formula, case, theory, remark, "energy required to remove 2 H as free atoms, with the charge staying at +1 [eV]", "energy released on binding 2 free H atoms, E_F = E_CBM of Al0.25Ga0.75N [eV]"
N vacancy with 2 H atoms added near the interface between Al2O3 and Al0.25Ga0.75N(0001), "1.5 Å inside Al0.25Ga0.75N from interface 1, Al2O3/Al0.25Ga0.75N on the (0001) Ga face", DFT-r2SCAN, one site in one model; the defect moves or rebonds away from this site; not checked against measurements, 3.66, 4.58